At the HSE06 ΔSCF on r2SCAN+rVV10 geometries level, a surface Zn atom (bonded to 3 O, and to O of the adsorbate; 1.4 Å below the adsorbate-free surface's top heavy atom) beside intact adsorbed iPrOH on hydroxylated wz-ZnO(0001) (5.6 μ-OH nm⁻²) (surface concentration Γ = 0.92 nm⁻²) (remark: the slab has an unscreened polarization field; the slab's own field lowers the top's lines by roughly 0.2 eV against the substrate's; at best metastable, as a reacted form is lower; a bond of the surface opens) shows a ΔE_B(Zn 2p3/2) relative to the substrate line of 0.20 eV.